* CuInSe₂(110) (I4̄2d) covered by ZnSnAs₂(110) (I4̄2d): r2SCAN+rVV10 with HSE06 band edges valence band offset (film relative to the substrate) 0.368 eV, conduction band offset (film relative to the substrate) 0.270 eV